Simulation summary

Ca2LaZn3 [P4/mmm] | DFT (r2SCAN) | magnetization: 0.016 T | DOS spin polarization at E_F: 7 %
Ag7IrF12 [P-1] | DFT (r2SCAN) | incompressibility: 45 GPa